Calculated properties

Ga₃B₂NSb₄ [R3m] | DFT (r2SCAN) | density of states N(E) averaged over approximately EF ± 0.2 eV: 0.141 states/eV per atom
MnP-type nickel germanide, (010)-plane biaxial strain: +0.8% | DFT (r2SCAN) | density of states N(E) averaged over approximately EF ± 0.2 eV: 0.312 states/eV per atom | energy relative to the unstrained structure: 0.734 meV per atom | average in-plane stress (tensile positive): 1.016 GPa
YCu3As2 [P-3m1] | hybrid DFT (HSE06) | G_VRH: 31.69 GPa | E_Hill: 86.01 GPa | stiffness matrix element C11: 196.7 GPa | stiffness matrix element C12: 72.24 GPa | stiffness matrix element C13: 53.55 GPa | stiffness matrix element C33: 159.6 GPa
Al₂RuCu [Fm3̄m] | BEEF-vdW | K0: 157 GPa